Simulation summary

Q: What does r2SCAN give for Ti4N5 (space group I4/m)?
A: The density is 4.74 g/cm³, the energy above competing phases is 43 meV/atom, the cohesive energy is 6.47 eV/atom and the states at Fermi level is 0.22 per eV per atom.

Q: What does r2SCAN+rVV10 give for ZnRh2SnO6 (space group P-3m1)?
A: The density is 7.22 g/cm³, the energy above competing phases is 250 meV/atom and the cohesive energy is 4.55 eV/atom.

Q: What does r2SCAN+rVV10 give for GeSeS3 (space group C222_1)?
A: The density is 3.20 g/cm³, the energy above competing phases is 70 meV/atom and the cohesive energy is 3.37 eV/atom.

Task: estimate the r2SCAN result for KAuO2 (space group Pmmm).
Answer: density 7.01 g/cm³, energy above competing phases 6 meV/atom and cohesive energy 3.40 eV/atom
In the lab, KAuO2 (Pmmm) shows a density of 7.06 g/cm³ (X-ray powder diffraction).

Task: estimate the r2SCAN+rVV10 result for Cu2Sb (space group R3m) (without spin polarization).
Answer: density 7.82 g/cm³, cohesive energy 3.64 eV/atom and states at Fermi level 0.281 per eV per atom
When Cu2Sb (P4/nmm) is measured, the density is 8.339 g/cm³.

Task: estimate the r2SCAN result for Ge2Si (space group Imma).
Answer: density 4.38 g/cm³, energy above competing phases 8 meV/atom and cohesive energy 4.13 eV/atom

Task: estimate the r2SCAN result for KSrMnRuO6 (space group F-43m).
Answer: density 5.55 g/cm³, energy above competing phases 80 meV/atom and cohesive energy 4.87 eV/atom

Task: estimate the r2SCAN+rVV10 result for RhTaMoO7 (space group C2221) (no spin).
Answer: density 7.27 g/cm³ and cohesive energy 6.17 eV/atom

Task: estimate the r2SCAN result for Ti13Ga3B20 (space group P-3m1).
Answer: density 4.88 g/cm³, energy above competing phases 21 meV/atom, cohesive energy 6.36 eV/atom and states at Fermi level 0.18 per eV per atom

Q: What does r2SCAN give for YNi2Au3 (space group Cm)?
A: The density is 13.36 g/cm³, the energy above competing phases is 31 meV/atom, the cohesive energy is 4.42 eV/atom and the states at Fermi level is 0.31 per eV per atom.

Q: What does r2SCAN give for ZrTiMnFe3 (space group R3m)?
A: The density is 6.98 g/cm³, the energy above competing phases is 7 meV/atom, the cohesive energy is 4.80 eV/atom and the states at Fermi level is 0.35 per eV per atom.

Task: estimate the r2SCAN result for Sn2Ge (space group P-1).
Answer: density 5.56 g/cm³, energy above competing phases 30 meV/atom, cohesive energy 3.44 eV/atom and states at Fermi level 0.01 per eV per atom

Task: estimate the r2SCAN+U result for NiPtGeO5 (space group P-3).
Answer: density 8.41 g/cm³ and energy above competing phases 76 meV/atom

Task: estimate the r2SCAN+rVV10 result for Ga2GeTe4 (space group P1).
Answer: density 5.50 g/cm³, energy above competing phases 93 meV/atom and cohesive energy 3.08 eV/atom

Task: estimate the r2SCAN+U result for MnGa3O6 (space group C2/c).
Answer: density 5.64 g/cm³ and energy above competing phases 63 meV/atom

Q: What does r2SCAN give for CoPb (space group P63/mmc)?
A: The density is 11.48 g/cm³, the energy above competing phases is 360 meV/atom, the cohesive energy is 3.41 eV/atom and the states at Fermi level is 0.40 per eV per atom.